First-principles data

* PbMgYTaO<sub>6</sub> [F-43m]: rMS-RPBEl (remark: doubtful) hole mass (harmonic mean over directions) 1.346 m_e